Simulation summary

At the DD-PBE0 on HSE06 geometries level, a Nb substitutional on Zr complexed with the O self-interstitial (Nb_Zr–O_i) in monoclinic zirconia (P2_1/c, no. 14) (charge 0, spin 1/2, about C1 symmetry, nucleus: Zr with 8 O at 2.05 to 2.38 Å, 2.19 Å from the atom with the most spin) (remark: this charge is never the stable one) shows a quadrupolar coupling constant of ⁹¹Zr of 21.7 MHz and a Voronoi spin population of the atom of -0.014 electrons.